Computed values

[r²SCAN+rVV10] BiMgInCl6 (space group P-31c): E_f = -1.5 eV atom⁻¹
[r2SCAN meta-GGA] NbMoGe (space group Pnma): E_f = -0.3 eV atom⁻¹
[r2SCAN meta-GGA] La2Pt5Ga4 (space group #69): E_f = -1.0 eV atom⁻¹
[r²SCAN+rVV10] C30H34 (space group #2): E_f = 0.0 eV atom⁻¹